According to LC-ωPBE-D3(BJ)/SMD//B3LYP-D4, the aqueous-phase hydrolysis of the Si-O linkage by water in the Si(OH)F₂-OSiH₃ cluster representing SiO₂ (1 extra explicit H2O, pure water, associative mechanism) (remark: this method missed its lab check) has a Gibbs free energy of the product complex relative to the separated reactants at 25 °C of 22.8 kJ/mol. According to r²SCAN-D4/SMD//B3LYP-D4, the aqueous cleavage of the Si-O bond of SiF-O at a corner of the prism Si6O9, on the edge between its two triangles, whose other corners bear H (a cluster model of SiO2) by acid hydrolysis with H3O⁺ (3 additional explicit water molecules, 1 M etchant, associative mechanism) (remark: this method missed its lab check; probably too high, as the hydronium must stay beside the bond) has a Gibbs free energy of the product complex relative to the separated reactants at 25 °C of 32.8 kJ/mol. At the PBE0-D3(BJ)/SMD//B3LYP-D4 level, the cleavage by HF with HCl of the Si–O bond of Si(NH₂)(OH)₂–OSiH₃, a silicon oxynitride cluster, in aqueous medium (extra explicit H2O: 3, etchant: 1 mol/L, preassociated, mechanism: associative) (remark: this method missed its lab check) shows a Gibbs free energy of the product complex relative to the separated reactants at 25 °C of -33.4 kJ/mol. According to PBE0-D3(BJ)/SMD//B3LYP-D4, the aqueous oxidation of the Ge-Ge bond of Ge(OH)2-Ge on an edge of a ten-atom cage cut from germanium and capped with H, as on a (100) face (a cluster model of germanium) by peracetic acid (3 further explicit waters, etchant at 1 mol/L, multistep oxidation) (remark: this method missed its lab check) has a Gibbs free energy of the product complex relative to the separated reactants at 25 °C of -345.3 kJ/mol. According to r²SCAN-D4/SMD//B3LYP-D4, Si–Si bond rupture in aqueous medium with OH⁻ as the etching species (silicon represented by the cluster SiH(SiH₃)₂–SiH₃) (4 additional explicit water molecules, 1 M etchant, associative mechanism) (remark: this method missed its lab check) has a Gibbs free energy of the product complex relative to the separated reactants at 25 °C of -53.6 kJ/mol. According to ωB97M-V/C-PCM//B3LYP-D4, aqueous-phase scission of the silicon–nitrogen bond in Si(CH₃)(NH₂)₂-NHSiH₃ (a molecular model for SiCN) by the H₂PO₄⁻ ion (3 additional explicit water molecules, 1 M etchant, associative mechanism) (remark: this method missed its lab check) has a Gibbs free energy of the product complex relative to the separated reactants at 25 °C of -36.7 kJ/mol. At the ωB97M-V/SMD//B3LYP-D4 level, the reaction in which H₂O₂ in water oxidizes the indium–arsenic bond of the InAs model cluster In(OH)₂(H₂O)-AsH₂ (stepwise oxidation, etchant concentration 1 mol/L, no extra explicit H2O) (remark: this method missed its lab check; includes the metal's uptake of water; the metal may hold too few waters) shows a Gibbs free energy of the product complex relative to the separated reactants at 25 °C of -258.6 kJ/mol. At the ωB97M-V/C-PCM//B3LYP-D4 level, H₂O₂-mediated cleavage of the Zr–N bond in aqueous solution (O–O bond preserved, oxidised zirconium nitride surface modelled as a ZrF₃-NHZr(OH)₃ cluster) (1 M etchant, 3 more waters treated explicitly, bond from the metal to the incoming group forms first) (remark: this method missed its lab check; includes the metal's uptake of water; the metal may hold too few waters; forms with a further bridge, which can be much lower, were left out) shows a Gibbs free energy of the product complex relative to the separated reactants at 25 °C of -283.5 kJ/mol.